First-principles data

Formula  Case  Method  Remark  Net spin on the atom (in its Voronoi cell) [electrons]
c-silicon  Ta interstitial defect (Ta$_{i}$), charge 0, spin 1/2, about C3v symmetry, nucleus: Ta with 10 Si at 2.45 to 2.81 Å, part of the defect and with the most spin  PBEsol on HSE06 geometries  sensitive to the k-mesh  0.187
4H-silicon carbide  complex formed by a N interstitial defect and a H interstitial defect (N$_{i}$–H$_{i}$), 4H polytype, charge +1, spin 1/2, about Cs symmetry, nucleus: C with 4 Si at 1.85 to 1.91 Å, 3.73 Å from the atom with the most spin, mean of 2 alike  r2SCAN on HSE06 geometries  -  0.047